{"compound": "NiAuSn8(010) surface", "space_group": "C222, no. 21", "system": "17.1 Å thick film", "method": "LDA", "average nearest-neighbor distance ⟨dNN⟩ [Å]": 2.666, "film thickness (nucleus to nucleus) [Å]": 14.05, "shortest interatomic distance [Å]": 2.587}
{"compound": "Cs2NaYF6", "space_group": "Fm-3m, no. 225", "method": "SCAN", "computed max. energy gap near EF [eV]": 7.631, "computed electronic gap between occupied and empty levels [eV]": 7.631}
{"compound": "rock-salt BaO", "space_group": "Fm-3m", "system": "(001) surface, 8.4 Å film", "observed": "BaO (Fm-3m): ionisation energy 5 eV (photoemission threshold)", "method": "PBE", "VBM depth below vacuum [eV]": 3.1}
{"compound": "InGa2N3(100) surface", "space_group": "Cmc2_1, no. 36", "system": "5.0 Å thick film", "method": "HSE06@PBE", "EA [eV]": 4.5}
{"compound": "LaOBiS2", "space_group": "P4/nmm", "system": "sheet, 2 layers", "method": "PBE+D3(BJ)", "EA [eV]": 4.5}
{"compound": "BiGaO3", "space_group": "R32, no. 155", "method": "HSE03", "computed E_gap [eV]": 2.3}
{"compound": "LaAuGe", "space_group": "P6_3mc, no. 186", "system": "neutral vacant lanthanum site, supercell of 24 atoms", "method": "PBE", "DOS within ~0.4 eV of EF [states/eV per atom]": 0.451}
{"compound": "Fe5Rh2Pd3", "space_group": "P4/mmm, no. 123", "method": "PBEsol", "net spin moment [μB/atom]": 1.7}
{"compound": "O1-NiO2", "system": "freestanding sheet, 2 monolayers", "method": "HSE03", "computed minimum direct band gap [eV]": 2.704}
{"compound": "In3GaAl2P6", "space_group": "P3m1, no. 156", "system": "neutral vacant indium site (site 1 of 3), supercell of 36 atoms", "method": "PBEsol", "average outward relaxation of the first-neighbor shell around the defect [Å]": -0.390, "largest displacement of a host atom [Å]": 0.416}
{"compound": "Sr2ZrSnO6", "space_group": "Fm-3m, no. 225", "method": "PBE", "E_f [eV per atom]": -2.7}
{"compound": "InAl2P3", "space_group": "Imm2, no. 44", "method": "PBEsol", "cell length a [Å]": 3.958, "b-axis lattice constant [Å]": 11.87, "lattice parameter c [Å]": 5.603, "mass per unit volume [g/cm3]": 3.302, "average nearest-neighbor distance ⟨dNN⟩ [Å]": 2.390, "average distance from In to its 4 nearest neighbors [Å]": 2.533}
{"compound": "Tl3AlGa2Se5Te", "space_group": "Cm", "method": "SevenNet-0+D3(BJ) (machine-learned potential)", "E_f [eV per atom]": -0.4}
{"compound": "Sr4AlIn3Sn4", "space_group": "P3m1, no. 156", "method": "LAK", "remark": "doubtful: it includes the strain energy of another functional's geometry", "ΔH_mix relative to SrInSn (P63/mmc) and SrAlSn (P63/mmc) [meV/atom]": 8.929}
{"compound": "KSbSe2(001) surface", "space_group": "P2/c, no. 13", "system": "12.5 Å thick film", "method": "HSE06@PBE", "VBM depth below vacuum [eV]": 5.3}
{"compound": "rutile-type ZrO2", "space_group": "P42/mnm", "system": "(100) surface, 4.9 Å film", "method": "PBEsol", "VBM depth below vacuum [eV]": 7.5}